Computed values

formula	symmetry	case	functional	remark	result
titanium zinc nitride Ti3ZnN2	P6_3/mmc, #194	-	HISS	-	DOS within ~0.4 eV of E_F 0.324 states/eV per atom
TaAgNiCu intermetallic	I-4m2, #119	-	optB88-vdW	-	cell volume per atom 14.5 A^3/atom
Mg3BeN2O	P4/mmm	-	SevenNet-0 (machine-learned potential)	-	incompressibility 131 GPa
CsK2Cu3As2	R-3m	-	TM	-	energy of mixing ΔE_mix (reference states: K3Cu3As2 and Cs3Cu3As2, both in space group R-3m) -22.67 meV atom⁻¹
WMoCo2 intermetallic	Cmmm, #65	lattice parameters set to TaMoCo2 values	WC	-	net magnetization 0.00 μB/atom
Ti3Rh5	P4/mmm	-	SevenNet-l3i5 (machine-learned potential)	doubtful: it relaxed to a cell whose proportions differ from the given one's by over 8%	incompressibility 151 GPa
MgScPt intermetallic	I4mm, #107	-	r²SCAN	without LO-TO splitting	maximum zone-center phonon frequency (no LO-TO splitting) 335 cm-1
sodium copper cadmium sulfide NaCuCdS2	P3m1, #156	-	AM05	-	cell volume per atom 19.8 A^3/atom
mercury zinc sulfide HgZnS2	Pna2_1, #33	-	vdW-DF3-opt1	-	calculated energy band gap 0.52 eV
La2AgC	R-3m	-	MACE-MPA-0 (machine-learned potential)	-	wavenumber of the lowest-lying optical phonon at the Brillouin zone centre (negative if imaginary) 56.46 cm-1
BaSrSTe	R3m, #160	-	optPBE-vdW	without LO-TO splitting	maximum zone-center phonon frequency (no LO-TO splitting) 178 cm-1
Ga3AlP2Sb2	Pmm2, #25	-	GGA-PBEsol	without LO-TO splitting	maximum zone-center phonon frequency (no LO-TO splitting) 391 cm-1
rubidium potassium phosphide RbK5P2	P3m1, #156	+1.5% biaxial strain parallel to (0001)	GGA-PBEsol	-	strain energy 1.769 meV atom⁻¹; average in-plane normal stress (+ tensile, − compressive) 0.523 GPa
inverse Heusler Mn2RuSn	F-43m, #216	-1.5% biaxial strain parallel to (111)	r²SCAN	-	cell volume per atom 15.4 A^3/atom
InGaP2	P3m1	at 1 GPa	LDA	-	cell volume per atom 22.0 A^3/atom
GeSi2	Imma	-	GFN1-xTB (tight binding)	-	calculated energy band gap 0.32 eV
hafnium tin nitride Hf2SnN	P6_3/mmc, #194	lattice parameters set to Ti2SnN values	GGA-PBEsol	-	phonon-limited basal-plane resistivity at room temperature 8.158 uOhm cm; 300 K lattice-scattering resistivity along c 23.90 uOhm cm; electron-phonon coupling constant λ 0.357; average distance an electron travels between collisions at room temperature 10.69 nm
cesium silver fluoride CsAgF5	C2/m, #12	-	r²SCAN	-	cell volume per atom 17.9 A^3/atom
WV2C2Si	P63/mmc	on the lattice of WTi2C2Si	SCAN+rVV10	-	calculated energy band gap 0.00 eV
Al2In2PAs3	C2/m, #12	(001)-plane biaxial strain: +3.6%, cell clamped out of plane	HSE	-	DOS within ~0.2 eV of E_F 0.319 states/eV per atom; strain energy 27.63 meV atom⁻¹; average in-plane normal stress (+ tensile, − compressive) 5.541 GPa
lithium barium selenide Li2BaSe2	I4/mmm, #139	-	MACE-MPA-0 (machine-learned potential)	-	elastic stiffness coefficient c44 17.65 GPa; Poisson's ratio ν_H in the Hill approximation 0.261; polycrystalline longitudinal sound velocity 4.019 km/s; shear sound speed (polycrystalline) 2.285 km/s; Debye temperature from elastic constants 264.1 K
CaHAs	Pnma, #62	-	GGA-PBEsol	-	calculated lowest direct bandgap 0.494 eV
Cd2YBiO6	R3	-	r²SCAN	-	wavenumber of the lowest-lying optical phonon at the Brillouin zone centre (negative if imaginary) 92.84 cm-1; mean high-frequency relative permittivity 4.766; isotropically averaged refractive index n(λ → ∞) 2.183
tin cadmium sulfide SnCdS2	C2, #5	-	GGA-PBEsol	doubtful	mean high-frequency relative permittivity 11.79; average lattice thermal conductivity at room temperature 1.944 W/m·K; lattice thermal conductivity (κ_xx + κ_yy + κ_zz)/3 at room temperature with one isotope per element 1.955 W/m·K; isotropically averaged refractive index n(λ → ∞) 3.433